NiPdPt4 (Cmmm, orthorhombic)
functional: r2SCAN
calculated E_gap: 0.00 eV